Calculations on a neutral Se atom on Ge's site in Cl-covered Ge(110) (1.36 nm² cell) with r²SCAN+rVV10 (remark: this method missed its lab check; includes a rearrangement of the surface; includes the strain of a crowded layer) yield a segregation energy from the sixth atomic layer to the third atomic layer (negative if favourable) of -0.29 eV.